| crystal | space group | case | method | remark | result |
|---|---|---|---|---|---|
| Zr(NEtMe)4 adsorbed on bare Si(100), with buckled dimers (p(2×2)) | - | coverage 0.42 per nm², intact | HSE06-D3//r2SCAN+rVV10 | the same calculation in r2SCAN+rVV10 missed its lab check; partly dissociated, with a bond stretched by over 18% | adsorption energy (negative if bound) -4.43 eV |
| CoSi2 | Fm-3m | Mn on Co's site, rich limits set by the pure elements or spontaneous vacancies, ignoring other compounds | PBEsol on r2SCAN geometries | not checked against measurements | solution energy (Co-rich, Mn from bulk Mn) 1.51 eV; solution energy (Si-rich, Mn from bulk Mn) -0.23 eV |
| the gas-phase dissociation AlF3(NCMe) → AlF2(NCMe) + F | - | NCMe: acetonitrile | CCSD(T)//ωB97X-D3(BJ) | not checked against measurements | bond dissociation energy at 0 K 7.22 eV |
| CH3CC(ads) on Rh(111) | - | - | rev-vdW-DF2 | - | net Bader charge on the adsorbate -0.45 e; work function change on adsorption (one adsorbate per 1.01 nm²) -0.48 eV; highest harmonic wavenumber of the adsorbate 3016 cm-1 |